First-principles data

formula & case & method & remark & result \\
\hline
Rh_5 cluster on the bare TiN(111) surface with Ti as the outermost layer & lowest flat-lying form & PBEsol & includes a change of the slab's own moment; the slab's magnetism may be an artefact & closest Rh···Rh contact within the cluster 2.90 Å; shortest distance to a surface Ti atom 2.34 Å; qB(cluster) -4.65 e; sum of the Hirshfeld spin moments of the cluster atoms 0.0 Bohr magnetons; cluster/support interaction energy with the isolated cluster kept at its adsorbed geometry (positive for attraction) 28.88 eV \\
supported Rh6 cluster on CH3-modified SiO2(101) (α-cristobalite phase, Si-CH3 density 4.9 nm⁻²) & lowest heaped or upright form & r2SCAN+rVV10 & - & closest Rh···Rh contact within the cluster 2.48 Å; shortest distance to a surface H atom 1.95 Å; qB(cluster) 0.11 e; sum of the Hirshfeld spin moments of the cluster atoms 5.8 Bohr magnetons; cluster/support interaction energy with the isolated cluster kept at its adsorbed geometry (positive for attraction) 1.70 eV \\
a 6-atom Rh cluster on Ru(0001) & lowest heaped or upright form & r2SCAN+rVV10 & - & closest Rh···Rh contact within the cluster 2.42 Å; shortest distance to a surface Ru atom 2.48 Å; qB(cluster) -0.57 e; sum of the Hirshfeld spin moments of the cluster atoms 1.1 Bohr magnetons; cluster/support interaction energy with the isolated cluster kept at its adsorbed geometry (positive for attraction) 16.07 eV \\
a 5-atom Rh cluster on bare θ-TaN(0001), ending in Ta & lowest heaped or upright form & PBEsol & - & closest Rh···Rh contact within the cluster 2.53 Å; shortest distance to a surface Ta atom 2.45 Å; qB(cluster) -2.80 e; sum of the Hirshfeld spin moments of the cluster atoms 0.0 Bohr magnetons; cluster/support interaction energy with the isolated cluster kept at its adsorbed geometry (positive for attraction) 20.53 eV \\
Rh ad-cluster of 6 atoms on Pt(111) & lowest heaped or upright form & r2SCAN+rVV10 & includes a change of the slab's own moment & closest Rh···Rh contact within the cluster 2.51 Å; shortest distance to a surface Pt atom 2.55 Å; qB(cluster) 0.85 e; sum of the Hirshfeld spin moments of the cluster atoms 8.5 Bohr magnetons; cluster/support interaction energy with the isolated cluster kept at its adsorbed geometry (positive for attraction) 13.24 eV \\
a 4-atom Rh cluster on bare MgO(100) & lowest flat-lying form & r2SCAN+rVV10 & - & closest Rh···Rh contact within the cluster 2.51 Å; shortest distance to a surface O atom 2.19 Å; qB(cluster) -0.61 e; sum of the Hirshfeld spin moments of the cluster atoms 5.6 Bohr magnetons; cluster/support interaction energy with the isolated cluster kept at its adsorbed geometry (positive for attraction) 3.77 eV \\